H interstitial near the Si₄O₅N₂–Si(001) interface, 5.5 Å into the Si from interface 1, bonded to 2 Si at charge +1, bonded to 1 Si at charge -1 | r2SCAN meta-GGA (remark: one site in one model; its depth differs with its charge; the same calculation in HSE06 missed its lab check) | defect effective U parameter centered on charge state 0 0.02 eV
interstitial oxygen in amorphous indium gallium zinc oxide (In:Ga:Zn = 4:1:1), peroxo site, q = 0 geometry: d(O–Zn) = 2.04 Å, d(O–In) = 2.20 and 2.46 Å, d(O′–In) = 2.10 and 2.35 Å | HSE06 hybrid DFT (remark: a learned potential made the glass; not checked against measurements, and a related check on crystals missed; a single hole may be bound too weakly; one site in one model) | effective correlation energy U -0.91 eV
oxygen interstitial close to the amorphous HfO₂/amorphous In₃GaZn₂O₈ interface, a-HfO₂ side, 5.9 Å from interface 1, nearest neighbors 2 Hf and 1 O (q = +2), 3 Hf (q = -2) | HISS (remark: one site in one model; the same calculation in HSE06 missed its lab check) | defect effective U parameter centered on charge state 0 3.58 eV
an O vacancy near the interface of monoclinic HfO2(001) on amorphous SiO2, 2.0 Å into the amorphous SiO2 from interface 1, at a site bonded to 2 Si | HSE06 hybrid DFT (remark: one site in one model; a nearby site is lower; a lower state of another sort isn't counted; this method missed its lab check) | defect effective U parameter centered on charge state +1 -0.24 eV
N on O's site in amorphous InGaZnO4 of low density (5.53 g/cm³), at an O site originally bonded to Zn at 1.82 Å, Ga at 1.90 Å, In at 2.21 Å, In at 2.49 Å | DD-PBE0 (remark: a learned potential made the glass; not checked against measurements, and a related check on crystals missed; a single hole may be bound too weakly; one site in one model) | effective correlation energy U 0.75 eV
nitrogen incorporated in place of oxygen in an amorphous In-Zn-O network (In-to-Zn ratio of 1 to 3), at the oxygen site with four zinc nearest neighbours at 1.92, 1.96, 1.99 and 2.02 Å prior to defect formation | HSE06 (relaxed in HSE06) (remark: a learned potential made the glass; not checked against measurements, and a related check on crystals missed; one site in one model) | effective correlation energy U -0.22 eV
substitutional nitrogen impurity (N_O) in amorphous In-Ga-Zn-O of composition In:Ga:Zn = 3:2:1, at an O site originally bonded to Ga at 1.88 Å, Zn at 2.15 Å, In at 2.17 Å, Ga at 2.25 Å | r2SCAN meta-GGA (remark: a learned potential made the glass; not checked against measurements, and a related check on crystals missed; a single hole may be bound too weakly; one site in one model) | effective correlation energy U 0.34 eV
V_O near the SiO₂/Si(110) interface, 4.7 Å from interface 2 in a-SiO₂, coordinated by 2 Si | r2SCAN meta-GGA (remark: one site in one model; the same calculation in HSE06 missed its lab check) | defect effective U parameter centered on charge state +1 -2.84 eV
interstitial oxygen in amorphous indium gallium zinc oxide (In:Ga:Zn = 1:1:2), at a site where it rests at charge 0 as a peroxide ion, with O bonded to Ga at 1.90 Å, In at 2.47 Å, and O bonded to Ga at 1.89 Å, Zn at 2.03 Å | HSE06 hybrid DFT (remark: a learned potential made the glass; not checked against measurements, and a related check on crystals missed; a single hole may be bound too weakly; one site in one model; includes a lasting rearrangement of the glass; a lower form of another sort isn't counted) | effective correlation energy U -1.75 eV
STHs (O-O peroxide defect, q = +2) in a-In-Zn-O (In/Zn = 1/1), on atoms within a few Å of an O site at the top of the valence band, originally bonded to Zn at 1.97 Å, Zn at 2.05 Å, In at 2.15 Å, In at 2.19 Å | HSE06 (relaxed in HSE06) (remark: a learned potential made the glass; not checked against measurements, and a related check on crystals missed; one site in one model; includes a lasting rearrangement of the glass; a lower form of another sort isn't counted) | effective correlation energy U -1.03 eV
interstitial H near the interface of amorphous Al2O3 on amorphous InGaZnO4, 0.5 Å into the amorphous InGaZnO4 from interface 1, bonded to 1 O at charge +1, bonded to 1 Ga + 1 Zn at charge -1 | TASK (remark: one site in one model; the same calculation in HSE06 missed its lab check) | defect effective U parameter centered on charge state 0 -4.67 eV
STHs (O-O peroxide defect, q = +2) in a-Ga-Zn-O (Ga/Zn = 2/1), within a few Å of an O site at EV, initially d(O–Ga) = 1.82 Å and d(O–Zn) = 1.90, 1.94 Å | r2SCAN meta-GGA (remark: a learned potential made the glass; not checked against measurements, and a related check on crystals missed; a single hole may be bound too weakly; one site in one model; a lower form of another sort isn't counted; the holes would rather be in the valence band) | effective correlation energy U -0.76 eV
an O vacancy near the interface of amorphous HfO2 on amorphous InGaZn4O7, 0.9 Å into the amorphous InGaZn4O7 from interface 2, at a site bonded to 1 Hf + 1 In + 2 Zn | TASK (remark: one site in one model; a nearby site is lower; a lower state of another sort isn't counted; not converged with the cell's size; a lower structure may be missing; the same calculation in HSE06 missed its lab check) | defect effective U parameter centered on charge state +1 0.62 eV
V_O near the a-ZrO₂/a-Al₂O₃ interface, 4.2 Å from interface 1 in a-ZrO₂, coordinated by 3 Zr | HISS (remark: one site in one model; a nearby site is lower; a lower state of another sort isn't counted; a lower structure may be missing; the same calculation in HSE06 missed its lab check) | defect effective U parameter centered on charge state +1 0.11 eV
substitutional nitrogen impurity (N_O) in amorphous In-Ga-Zn-O of composition In:Ga:Zn = 1:4:1, in place of an O atom that had three Ga nearest neighbors at 1.80, 1.81 and 2.03 Å | HISS (remark: a learned potential made the glass; not checked against measurements, and a related check on crystals missed; a single hole may be bound too weakly; one site in one model; includes a lasting rearrangement of the glass) | effective correlation energy U 0.18 eV
interstitial H near the interface of nitrided SiO2 on 4H-SiC(11-20), 3.8 Å into the 4H-SiC from interface 2, bonded to 1 C + 1 Si at charge +1, bonded to 3 Si at charge -1 | r2SCAN meta-GGA (remark: one site in one model; the same calculation in HSE06 missed its lab check) | defect effective U parameter centered on charge state 0 -1.19 eV
molecule of O₂ occupying an interstice in an amorphous oxide of Ga and Zn in the atomic ratio 1:1, adjacent to a void, where the charge 0 state is a triplet O₂ molecule with one O bound to Zn (2.39 Å) and one bound to no metal | HSE06 hybrid DFT (remark: a learned potential made the glass; not checked against measurements, and a related check on crystals missed; one site in one model) | effective correlation energy U -0.24 eV
HfO₂ on SiO₂ on Si(110), Si dangling bond (backed by three Si, a centre of the Pb family) near the interface, d = 0.9 Å into Si, interface 4: lower Si(110)/SiO₂ | HSE06 hybrid DFT (remark: one site in one model; this method failed its lab check) | defect effective U parameter centered on charge state 0 0.84 eV
interstitial H atom close to the interface of HfO₂/SiO₂ with Si₀.₅Ge₀.₅(001) pseudomorphically strained to Si, 0.3 Å into the Si0.5Ge0.5 from interface 1, the upper (001) face of Si0.5Ge0.5 against SiO2, bonded to 1 Ge + 1 Si at charge +1, bonded to 1 Si at charge -1 | TASK (remark: one site in one model; a lower state of another sort isn't counted; the same calculation in HSE06 missed its lab check) | defect effective U parameter centered on charge state 0 0.16 eV
nitrogen incorporated in place of oxygen in an amorphous In-Ga-O network (In-to-Ga ratio of 3 to 1), at the oxygen site bound to gallium at 1.89 and 1.98 Å and to indium at 2.15 and 2.45 Å prior to defect formation | r2SCAN meta-GGA (remark: a learned potential made the glass; not checked against measurements, and a related check on crystals missed; a single hole may be bound too weakly; one site in one model) | effective correlation energy U -0.39 eV
V_O near the GeO₂/Ge(001) interface, 3.5 Å from interface 2 in a-GeO₂, coordinated by 2 Ge | HISS (remark: one site in one model; the same calculation in HSE06 missed its lab check) | defect effective U parameter centered on charge state +1 -0.37 eV | defect effective U parameter centered on charge state 0 2.00 eV | defect effective U parameter centered on charge state -1 0.36 eV
As on Ga's site near the interface of Al2O3 on As-terminated In0.5Ga0.5As(001), 2.2 Å into the In0.5Ga0.5As from interface 2, the lower As-terminated (001) face of In0.5Ga0.5As against Al2O3, at a site bonded to 4 As | HSE06 hybrid DFT (remark: one site in one model; includes a wider rearrangement of the stack; this method missed its lab check) | defect effective U parameter centered on charge state +1 0.09 eV
an O vacancy near the interface of Hf0.5Zr0.5O2/SiO2 on Si(001), 0.9 Å into the amorphous Hf0.5Zr0.5O2 from interface 3, the second interface of SiO2 with Hf0.5Zr0.5O2, at a site bonded to 1 Si + 2 Zr | HISS (remark: one site in one model; includes a wider rearrangement of the stack; not converged with the cell's size; a lower structure may be missing; the same calculation in HSE06 missed its lab check) | defect effective U parameter centered on charge state +1 -1.88 eV
substitutional nitrogen impurity (N_O) in amorphous In-Ga-Zn-O of composition In:Ga:Zn = 4:2:3, in place of an O atom that had three In nearest neighbors at 2.07, 2.10 and 2.17 Å | HSE06 hybrid DFT (remark: a learned potential made the glass; not checked against measurements, and a related check on crystals missed; a single hole may be bound too weakly; one site in one model) | effective correlation energy U 0.30 eV